DFT results

1. Cu(P(CH3)3)Cp adsorbed on Al-terminated θ-CuAl2(001) precovered with 6.6 CH3 per nm², 1.83 nm² cell: r2SCAN+rVV10//rev-vdW-DF2 (remark: the same calculation in rev-vdW-DF2 missed its lab check on clean surfaces) formation energy (against Cu(P(CH3)3)Cp(g)) -0.47 eV
2. adsorbed CH₃CC on Al-terminated NiAl(100): optB88-vdW//rev-vdW-DF2 (remark: the same calculation in rev-vdW-DF2 missed its lab check) formation energy relative to CH₄(g) and H₂(g) 2.79 eV